First-principles data

Calculations on Ni on Sn's site in Tb3CuSnS7 (P63) with r²SCAN with HSE06 band edges (remark: further charges may be stable) yield a number of unpaired electrons in the 0 charge state of 0.00, a number of unpaired electrons in the -1 charge state of 3, a number of unpaired electrons in the -2 charge state of 2 and a number of unpaired electrons in the -4 charge state of 2.
With r²SCAN with HSE06 band edges, we obtain for Ca_Ti in TiCa4N4 (P-1, #2) (in the growth that favours it most) (remark: further charges may be stable) a defect formation energy E^f for a mid-gap Fermi level of 2.46 eV.
Calculations on interstitial Pt in Na2PtH6 (Fm-3m) (in equilibrium with the phases into which the crystal would decompose) with r²SCAN with HSE06 band edges yield an E_form at the VBM (q = +4) of -2.54 eV, an E_form at the VBM (q = +3) of -3.54 eV, an E_form at the VBM (q = +2) of -2.87 eV, an E_form at the VBM (q = +1) of -0.90 eV, an E_form at the VBM (q = 0) of 1.74 eV and an E_form at the VBM (q = -1) of 5.73 eV.
With hybrid DFT (HSE06), we obtain for the Si_As-Si_As associate in ZB gallium arsenide a pairing energy for Fermi energy at the valence band edge (energy released on pairing) of 0.16 eV, a pairing energy for Fermi energy at mid-gap (energy released on pairing) of -0.28 eV, a pairing energy for Fermi energy at the conduction band edge (energy released on pairing) of -0.28 eV and a pairing energy for neutral defects (energy released on pairing) of 0.16 eV.
Calculations on the (010) surface of VAu5 (Cmmm) (ending in 2 Au over VAu) with DFT (r2SCAN) yield a Δz of surface Au (positive away from the slab center) of -0.04 Å.
With r²SCAN with HSE06 band edges, we obtain for Tm_Ba in Al4BaO7 (Pmn2_1, #31) (in the growth that favours it most) (remark: further charges may be stable) an E_form at the VBM (q = +1) of -2.09 eV, an E_form at the VBM (q = 0) of 3.07 eV and an E_form at the VBM (q = -1) of 9.49 eV.
Calculations on Al_Si in gamma-dicalcium silicate (Pnma, #62) with r²SCAN with HSE06 band edges (remark: further charges may be stable) yield a zero-phonon transition energy for electron capture by the q = 0 defect of 4.06 eV, a Franck–Condon relaxation energy on electron trapping by the 0 charge state of 1.30 eV, an average vibrational quantum for electron capture by a centre of charge 0 of 60 meV, a lower bound on the HR factor for electron capture at charge 0 of 21.5, a classical energy barrier to non-radiative electron capture by the defect in charge state 0 of 1.46 eV and a PL peak position for radiative electron capture by the 0 charge state of 2.76 eV.
Calculations on Ni_Cu in AlCu2BS4 (I-4, #82) (site 2c at 0 0.5 0.25) with r²SCAN with HSE06 band edges yield a (0/+1) charge transition level above the VBM of 0.69 eV, a (0/+1) charge transition level below the CBM of 2.31 eV, a (-1/0) charge transition level above the VBM of 2.18 eV and a (-1/0) charge transition level below the CBM of 0.82 eV.